Simulation summary

zinc aluminum sulfide (ZnAl4S7) (Pmn2_1) was studied in r²SCAN+rVV10, where its RMS atomic displacement (S, a axis, 298 K) equals 0.109 angstrom, its rms displacement of S along the b axis at 298 K equals 0.122 angstrom and its rms vibrational amplitude of sulfur in the c direction at 298 K equals 0.109 angstrom.

cobalt chromium selenide (CoCrSe2) (Pmm2) was studied in r²SCAN+rVV10, where its RMS atomic displacement (Co, a axis, 298 K) equals 0.088 angstrom, its rms displacement of Co along the b axis at 298 K equals 0.087 angstrom, its rms vibrational amplitude of cobalt in the c direction at 298 K equals 0.127 angstrom, its RMS atomic displacement (Cr, a axis, 298 K) equals 0.085 angstrom, its rms displacement of Cr along the b axis at 298 K equals 0.085 angstrom and its rms vibrational amplitude of chromium in the c direction at 298 K equals 0.125 angstrom.

TiC2N6H12F6 (C2/m) was studied in r²SCAN+rVV10, where its RMS atomic displacement (N, a axis, 298 K) equals 0.153 angstrom, its rms displacement of N along the b axis at 298 K equals 0.153 angstrom, its rms vibrational amplitude of nitrogen in the c direction at 298 K equals 0.206 angstrom, its RMS atomic displacement (H, a axis, 298 K) equals 0.186 angstrom, its rms displacement of H along the b axis at 298 K equals 0.186 angstrom and its rms vibrational amplitude of hydrogen in the c direction at 298 K equals 0.248 angstrom.

lead titanium oxide (Pb15TiO17) (Pmm2) was studied in r²SCAN+rVV10, where its RMS atomic displacement (O, a axis, 298 K) equals 0.093 angstrom, its rms displacement of O along the b axis at 298 K equals 0.095 angstrom and its rms vibrational amplitude of oxygen in the c direction at 298 K equals 0.143 angstrom.

Al3AsTe3 (Cm) was studied in r²SCAN+rVV10, where its RMS atomic displacement (Te, a axis, 298 K) equals 0.105 angstrom, its rms displacement of Te along the b axis at 298 K equals 0.118 angstrom and its rms vibrational amplitude of tellurium in the c direction at 298 K equals 0.105 angstrom.

manganese indium vanadium fluoride (MnInVF6) (C2) was studied in r²SCAN+U, where its RMS atomic displacement (Mn, a axis, 298 K) equals 0.126 angstrom, its rms displacement of Mn along the b axis at 298 K equals 0.124 angstrom, its rms vibrational amplitude of manganese in the c direction at 298 K equals 0.184 angstrom, its RMS atomic displacement (In, a axis, 298 K) equals 0.195 angstrom, its rms displacement of In along the b axis at 298 K equals 0.184 angstrom and its rms vibrational amplitude of indium in the c direction at 298 K equals 0.187 angstrom.

Within r²SCAN+rVV10, ordered Ga0.8Al0.2Sb (R3m) is found to have an rms vibrational amplitude of gallium in the c direction at 298 K of 0.109 angstrom, a √⟨u_⊥c²⟩ of Ga at 298 K of 0.111 angstrom, an rms vibrational amplitude of aluminum in the c direction at 298 K of 0.107 angstrom, a √⟨u_⊥c²⟩ of Al at 298 K of 0.111 angstrom, an rms vibrational amplitude of antimony in the c direction at 298 K of 0.101 angstrom and a √⟨u_⊥c²⟩ of Sb at 298 K of 0.104 angstrom.

C2H8Cl2MnN4O2 (Iba2) was studied in r²SCAN+rVV10, where its RMS atomic displacement (O, a axis, 298 K) equals 0.129 angstrom, its rms displacement of O along the b axis at 298 K equals 0.115 angstrom, its rms vibrational amplitude of oxygen in the c direction at 298 K equals 0.193 angstrom, its RMS atomic displacement (N, a axis, 298 K) equals 0.158 angstrom, its rms displacement of N along the b axis at 298 K equals 0.147 angstrom and its rms vibrational amplitude of nitrogen in the c direction at 298 K equals 0.216 angstrom.

Mg2P2Se6 (C2/m) was studied in r²SCAN+rVV10, where its RMS atomic displacement (Se, a axis, 298 K) equals 0.104 angstrom, its rms displacement of Se along the b axis at 298 K equals 0.105 angstrom and its rms vibrational amplitude of selenium in the c direction at 298 K equals 0.120 angstrom.

Within r²SCAN, aluminum sulfide (Al2S3) (Cc) is found to have an RMS atomic displacement (Al, a axis, 298 K) of 0.097 angstrom, an rms displacement of Al along the b axis at 298 K of 0.097 angstrom, an rms vibrational amplitude of aluminum in the c direction at 298 K of 0.092 angstrom, an rms displacement of S along the b axis at 298 K of 0.103 angstrom and an rms vibrational amplitude of sulfur in the c direction at 298 K of 0.106 angstrom.

Ag2BeSe4Si (I-4) was studied in r²SCAN, where its rms vibrational amplitude of selenium in the c direction at 298 K equals 0.122 angstrom and its √⟨u_⊥c²⟩ of Se at 298 K equals 0.107 angstrom.

Within r²SCAN, rubidium copper gallium fluoride (RbCuGaF6) (C2) is found to have an RMS atomic displacement (Rb, a axis, 298 K) of 0.154 angstrom, an rms displacement of Rb along the b axis at 298 K of 0.157 angstrom, an rms vibrational amplitude of rubidium in the c direction at 298 K of 0.116 angstrom, an RMS atomic displacement (Cu, a axis, 298 K) of 0.115 angstrom, an rms displacement of Cu along the b axis at 298 K of 0.103 angstrom and an rms vibrational amplitude of copper in the c direction at 298 K of 0.138 angstrom.

Within r²SCAN, Sr2YMnS5 (Cmc21) is found to have an RMS atomic displacement (Mn, a axis, 298 K) of 0.092 angstrom, an rms displacement of Mn along the b axis at 298 K of 0.122 angstrom, an rms vibrational amplitude of manganese in the c direction at 298 K of 0.118 angstrom, an RMS atomic displacement (S, a axis, 298 K) of 0.097 angstrom, an rms displacement of S along the b axis at 298 K of 0.119 angstrom and an rms vibrational amplitude of sulfur in the c direction at 298 K of 0.116 angstrom.

Within r²SCAN, bismuth ruthenium oxide (BiRuO4) (Pc) is found to have an RMS atomic displacement (Bi, a axis, 298 K) of 0.100 angstrom, an rms displacement of Bi along the b axis at 298 K of 0.088 angstrom, an rms vibrational amplitude of bismuth in the c direction at 298 K of 0.084 angstrom, an RMS atomic displacement (Ru, a axis, 298 K) of 0.066 angstrom, an rms displacement of Ru along the b axis at 298 K of 0.065 angstrom and an rms vibrational amplitude of ruthenium in the c direction at 298 K of 0.057 angstrom.

copper gallium chloride (CuGaCl4) (P-42c) was studied in r²SCAN, where its rms vibrational amplitude of copper in the c direction at 298 K equals 0.185 angstrom, its √⟨u_⊥c²⟩ of Cu at 298 K equals 0.195 angstrom, its rms vibrational amplitude of gallium in the c direction at 298 K equals 0.136 angstrom, its √⟨u_⊥c²⟩ of Ga at 298 K equals 0.150 angstrom, its rms vibrational amplitude of chlorine in the c direction at 298 K equals 0.176 angstrom and its √⟨u_⊥c²⟩ of Cl at 298 K equals 0.173 angstrom.

F2OTe (P2_1) was studied in r²SCAN+rVV10, where its RMS atomic displacement (F, a axis, 298 K) equals 0.160 angstrom, its rms displacement of F along the b axis at 298 K equals 0.155 angstrom and its rms vibrational amplitude of fluorine in the c direction at 298 K equals 0.158 angstrom.

Within r²SCAN+U, lithium yttrium molybdenum oxide (LiYMo3O8) (P3m1) is found to have an rms vibrational amplitude of lithium in the c direction at 298 K of 0.079 angstrom, a √⟨u_⊥c²⟩ of Li at 298 K of 0.113 angstrom, an rms vibrational amplitude of yttrium in the c direction at 298 K of 0.072 angstrom, a √⟨u_⊥c²⟩ of Y at 298 K of 0.077 angstrom, an rms vibrational amplitude of molybdenum in the c direction at 298 K of 0.070 angstrom and a √⟨u_⊥c²⟩ of Mo at 298 K of 0.071 angstrom.

Within r²SCAN+rVV10, Al3AsSe3 (Cm) is found to have an RMS atomic displacement (Al, a axis, 298 K) of 0.100 angstrom, an rms displacement of Al along the b axis at 298 K of 0.099 angstrom, an rms vibrational amplitude of aluminum in the c direction at 298 K of 0.100 angstrom, an RMS atomic displacement (As, a axis, 298 K) of 0.089 angstrom, an rms displacement of As along the b axis at 298 K of 0.093 angstrom and an rms vibrational amplitude of arsenic in the c direction at 298 K of 0.092 angstrom.

Within r²SCAN+rVV10, GeSe4Sr2 (Ama2) is found to have an RMS atomic displacement (Se, a axis, 298 K) of 0.117 angstrom, an rms displacement of Se along the b axis at 298 K of 0.121 angstrom and an rms vibrational amplitude of selenium in the c direction at 298 K of 0.115 angstrom.

Cu2MgSe3SiTe (Cm) was studied in r²SCAN, where its RMS atomic displacement (Se, a axis, 298 K) equals 0.103 angstrom, its rms displacement of Se along the b axis at 298 K equals 0.102 angstrom and its rms vibrational amplitude of selenium in the c direction at 298 K equals 0.100 angstrom.

AgCuCdSnSe4 (I-4) was studied in r²SCAN+rVV10, where its rms vibrational amplitude of tin in the c direction at 298 K equals 0.116 angstrom, its √⟨u_⊥c²⟩ of Sn at 298 K equals 0.115 angstrom, its rms vibrational amplitude of selenium in the c direction at 298 K equals 0.129 angstrom and its √⟨u_⊥c²⟩ of Se at 298 K equals 0.130 angstrom.

Within r²SCAN, AlCuGeS4 (I-4) is found to have an rms vibrational amplitude of copper in the c direction at 298 K of 0.123 angstrom, a √⟨u_⊥c²⟩ of Cu at 298 K of 0.115 angstrom, an rms vibrational amplitude of aluminum in the c direction at 298 K of 0.086 angstrom, a √⟨u_⊥c²⟩ of Al at 298 K of 0.096 angstrom, an rms vibrational amplitude of germanium in the c direction at 298 K of 0.086 angstrom and a √⟨u_⊥c²⟩ of Ge at 298 K of 0.084 angstrom.

H2KO3PS (Cm) was studied in r²SCAN, where its RMS atomic displacement (S, a axis, 298 K) equals 0.151 angstrom, its rms displacement of S along the b axis at 298 K equals 0.140 angstrom and its rms vibrational amplitude of sulfur in the c direction at 298 K equals 0.110 angstrom.

Within r²SCAN+rVV10, Se2Te (C2) is found to have an RMS atomic displacement (Te, a axis, 298 K) of 0.125 angstrom, an rms displacement of Te along the b axis at 298 K of 0.121 angstrom, an rms vibrational amplitude of tellurium in the c direction at 298 K of 0.099 angstrom, an RMS atomic displacement (Se, a axis, 298 K) of 0.139 angstrom, an rms displacement of Se along the b axis at 298 K of 0.122 angstrom and an rms vibrational amplitude of selenium in the c direction at 298 K of 0.100 angstrom.